First-principles data

At the r2SCAN+rVV10 level, Tl4InSbCl12 (space group P4/mmm) shows a field gradient Vzz (Tl) of 1.81 ×10²¹ V/m², a field gradient's asymmetry (Tl) of 0.80, a field gradient Vzz (In) of -1.84 ×10²¹ V/m², a field gradient's asymmetry (In) of 0.00, a quadrupole coupling size (In) of 34.4 MHz and a highest NQR line (In) of 5.73 MHz.
At the r2SCAN+rVV10 level, La8Bi5Sb (space group I-4) shows a field gradient Vzz (Sb) of 8.17 ×10²¹ V/m², a field gradient's asymmetry (Sb) of 0.00, a quadrupole coupling size (Sb) of 107 MHz and a highest NQR line (Sb) of 32.2 MHz.
According to r2SCAN+rVV10, FeRhSe2 (space group P-4m2) has a field gradient Vzz (Fe) of 0.66 ×10²¹ V/m², a field gradient's asymmetry (Fe) of 0.30, a field gradient Vzz (Rh) of 5.90 ×10²¹ V/m², a field gradient's asymmetry (Rh) of 0.12, a field gradient Vzz (Se) of 15.0 ×10²¹ V/m² and a field gradient's asymmetry (Se) of 0.11.
According to r2SCAN+rVV10, CdClF (space group R-3m) has a field gradient Vzz (Cd) of -0.062 ×10²¹ V/m², a field gradient's asymmetry (Cd) of 0.00, a field gradient Vzz (Cl) of -1.69 ×10²¹ V/m², a field gradient's asymmetry (Cl) of 0.00, a quadrupole coupling size (Cl) of 3.35 MHz and a highest NQR line (Cl) of 1.67 MHz.
At the r²SCAN level, Co2Se3 (cobalt(III) selenide) (space group R-3c) shows a field gradient Vzz (Co) of 0.92 ×10²¹ V/m², a field gradient's asymmetry (Co) of 0.00, a quadrupole coupling size (Co) of 9.38 MHz, a highest NQR line (Co) of 2.01 MHz, a field gradient Vzz (Se) of -10.7 ×10²¹ V/m² and a field gradient's asymmetry (Se) of 0.20.
At the r²SCAN level, Rb2LaNb2O7Cl (space group P4/mmm) shows a field gradient Vzz (Rb) of 0.87 ×10²¹ V/m², a field gradient's asymmetry (Rb) of 0.00, a quadrupole coupling size (Rb) of 2.79 MHz, a highest NQR line (Rb) of 1.40 MHz, a field gradient Vzz (La) of 4.09 ×10²¹ V/m² and a field gradient's asymmetry (La) of 0.00.
According to r2SCAN+U, Co2(AsO4)Cl (space group P2_1/m) has a field gradient Vzz (As) of -6.42 ×10²¹ V/m², a field gradient's asymmetry (As) of 0.47, a quadrupole coupling size (As) of 48.2 MHz, a highest NQR line (As) of 25.0 MHz, a field gradient Vzz (Cl) of 6.05 ×10²¹ V/m² and a field gradient's asymmetry (Cl) of 0.50.
At the r²SCAN level, Y4RuZn3 (space group Pmmm) shows a field gradient Vzz (Ru) of 4.16 ×10²¹ V/m², a field gradient's asymmetry (Ru) of 0.06, a quadrupole coupling size (Ru) of 46.3 MHz and a highest NQR line (Ru) of 13.9 MHz.